DFT results

| crystal | space group | case | functional | remark | result |
|---|---|---|---|---|---|
| Mo self-diffusion along the coincidence interface of Mo(110) with Si-terminated 3C-SiC(111) | - | 6:5 surface unit cells, twist angle 19.5°, in-plane strain in SiC of 2.3% and 0.2% | r2SCAN | this method missed its lab check; an idealized interface | activation energy including any defect formation (along [-111]) 2.40 eV; activation energy including any defect formation (along [1-12]) 2.55 eV; activation energy in the easiest direction minus the bulk's -2.01 eV |
| monoclinic HfO2 | P21/c | interstitial Ti, net spin 1 μB at charge +1 and 0 μB at charge 0 | HSE06 | the spin is unsure; the host also self-traps holes; such values missed their lab check | emission width at 0 K (hole capture at charge 0) 0.46 eV |
| wurtzite ZnS | - | stress-free | PBEsol | not checked against measurements | longitudinal sound speed along c at open circuit 5.98 km/s |
| perovskite SrTiO3:Y,Nb (1 Y_Ti + 1 Nb_Ti per 4 f.u.) | - | minimum-energy configuration among those sampled, fully optimized, P1 symmetry, a ≤ b ≤ c in pseudocubic notation, monodomain, clamped-cell response at 0 K | r2SCAN+rVV10 with PBEsol's Born charges and ε∞ | this method missed its lab check; the cell is polar, so this may be a frozen ferroelectric's response; omits the quantum motion that keeps real SrTiO3 non-polar | permittivity between fields of ±1 MV/cm (along c) 46.2; polarization induced by 1 MV/cm (along c, in the stiffer sense) 3.50 μC/cm²; energy density stored at 1 MV/cm (along c, in the stiffer sense) 1.70 J/cm³; polarization induced by 1 MV/cm (along c, in the softer sense) 4.50 μC/cm²; energy density stored at 1 MV/cm (along c, in the softer sense) 2.41 J/cm³ |
| 2H-MoSe2:Re (P63/mmc, 12.5% Mo-site substitution, [Re] = 2.0×10²¹ cm⁻³) | - | ordered uncharged dopants in a bulk layered crystal, r2SCAN+rVV10-optimized lattice of the undoped material, spin-orbit effects ignored | TASK on r2SCAN+rVV10 geometries | the same calculation in HSE06 missed its lab check | optical effective mass (undoped host with as many electrons in rigid bands) 0.869 m_e; unscreened plasma energy (undoped host with as many electrons in rigid bands) 1.79 eV |
| the gas-phase reaction Ti(NMe2)3(NiPr2) → TiH(NMe2)3 + iPrN=CMe2 | - | - | ωB97M(2)//PBE0-D3(BJ) | not checked against measurements | activation enthalpy at 298 K (one step) 175.8 kJ/mol |
| gas-phase dissociation AlMe(OtBu)⁻ → AlMe + OtBu⁻ | - | - | ωB97M-V//ωB97X-D3(BJ) | not checked against measurements | dissociation energy at 0 K 2.64 eV |
| bare (100) surface of TiN | - | ordered monolayer of the amine C18H39N (R-NH2 → RNH2*, R = octadecyl) | BEEF-vdW on rev-vdW-DF2 geometries | not checked against measurements; a small difference, which magnifies errors | reaction energy per added molecule (on going from 3.20 to 3.74 per nm², negative if favourable) -1.4 eV; reaction energy per added molecule (on going from 3.74 to 4.48 per nm², negative if favourable) -2.2 eV |
| Si-O bond breaking (Al silicate cluster: Si(OH)3-OAl(OH)2(H2O), etching species: OH⁻, solvent: water) | - | 3 extra explicit H2O, [etchant] = 1 M, associative pathway | r2SCAN-D4/SMD//B3LYP-D4 | this method missed its lab check; the metal has fewer neighbors than in many solids, so may react far more easily than its film; the metal may hold too few waters; forms with a further bridge, which can be much lower, were left out | Gibbs energy barrier at 25 °C (largest rise from the reactants or any minimum reached first) 107.3 kJ/mol; log10 of the Eyring rate per bond in s⁻¹ (25 °C, 1 mol/L of etchant) -6.0 |
| the gas-phase reaction TaCl4(acac) → TaCl3(acac) + Cl | - | acac: acetylacetonato | a collision-limit estimate on ωB97M-V//PBE0-D3(BJ) | not checked against measurements | log10 of an upper bound on the high-pressure rate constant in s⁻¹ (200 °C) -24.4; log10 of an upper bound on the high-pressure rate constant in s⁻¹ (300 °C) -17.1; log10 of an upper bound on the high-pressure rate constant in s⁻¹ (400 °C) -12.0 |
| first transition state in the aqueous cleavage of the Si-Si bond of SiH(GeH3)2-SiH3 (a cluster model of SiGe) by OH⁻ | - | 3 further explicit waters, etchant at 1 mol/L, associative path; at this point: Si-O forms | ωB97M-V/SMD//B3LYP-D4 | - | Si-Si Wiberg bond order (bond to the leaving group) 0.99; intrinsic atomic orbital charge on the central Si 0.24 e; intrinsic atomic orbital charge on the leaving Si 0.40 e; Si-O Wiberg bond order (forming bond) 0.14 |
| gaseous BEtCl⁻ | - | singlet, anion of: chloro(ethyl)boron | ωB97X-D3(BJ) | - | zero-point energy 1.818 eV |
| Ru(0001) surface with a 1/4 ML p(2×2) oxygen adlayer in hcp hollow sites | - | N atom (in C6H18N3Sn; bonded to 2 C and Sn; N-C 1.41 to 1.45 Å, N-Sn 2.12 Å) of reacted Sn(NMe2)4 (split into C6H18N3Sn (on Ru) and C2H6N (on Ru)), θ = 0.99 nm⁻² | PBEsol ΔSCF on r2SCAN+rVV10 geometries | not checked against measurements; other products may be lower | core-level N 1s binding-energy shift (relative to N bonded to 2 C and Sn in gaseous Sn(NMe2)4, after adding the adsorbate-free surface's work function) -0.47 eV |
| wurtzite Al0.67Sc0.33N with Ga on 8.33% of the cation sites | - | (0001) film at -3% biaxial strain, one quasi-random Al28Sc16Ga4N48 cell, single domain | r2SCAN | not checked against measurements | elastic constant C11 335 GPa; elastic constant C12 168 GPa; elastic constant C13 136 GPa; elastic constant C33 298 GPa; elastic constant C44 76 GPa |
| polar orthorhombic (Pca21) Hf0.5Zr0.5O2 with Sc on 6.25% of the cation sites and compensating vacancies on 1.56% of the O sites | - | (001) film at -1% biaxial strain, one quasi-random Hf15Zr15Sc2O63 cell, uniform polarization reversal through the tetragonal structure | PBEsol | not checked against measurements | switching barrier 45.6 meV per formula unit; energy of the reversed state relative to the start, with the dopants left in place 5.9 meV per formula unit; spontaneous polarization (half the charge switched along c) 53.5 μC/cm² |
| SiH3CH3* → SiH2CH3* + H* on C49 TiSi2(021) (Si-terminated, a < c < b setting) | - | - | harmonic transition-state theory on rev-vdW-DF2 | this method missed its lab check on barriers; DFT didn't follow the whole path | log10 of the forward rate constant in s⁻¹ (200 °C) 11.8; log10 of the forward rate constant in s⁻¹ (300 °C) 11.8; log10 of the forward rate constant in s⁻¹ (400 °C) 11.8; log10 of the backward rate constant in s⁻¹ (300 °C, per site at unit coverages) 2.7; log10 of the reaction probability per collision from the gas (300 °C) -1.1 |